DFT results

## Tl4Mo5O17 (P-1)
r2SCAN results
average Bader charge of Tl: 0.87 e
average Bader charge of Mo: 2.76 e
average Bader charge of O: -1.02 e